compound; case; functional; remark; result
clean AlAs(001)-c(4×4)β surface; reaction AsH3(g) → AsH2* + H* (dissociative adsorption) at the two atoms of one dimer (bare As and bare As), the dimer is the middle one of its block, 1.28 nm² cell; r2SCAN+rVV10; other bonds change too; "length of the new As-As bond in the product 2.54 Å; newly formed H–As bond distance in the final state 1.51 Å"
otherwise bare GaAs(110); "reaction AsH2* + H* → AsH* + H2(g) (elimination from an adsorbed fragment; the group's H leaves with the other site's H, and its As atom bonds to that site) at two bonded surface atoms (Ga-AsH2 and As-H), 1.35 nm² cell"; r2SCAN+rVV10; -; length of the newly formed As-As bond in the product 2.51 Å